Computed values

crystal & space group & method & mixing energy relative to RbHgBiBr$_{6}$ and RbHgBiCl$_{6}$ in the P312 structure [meV atom⁻¹] \\
\hline
triclinic RbHgBiBr$_{3}$Cl$_{3}$ & P1 & MS-PBEl & -23.01 \\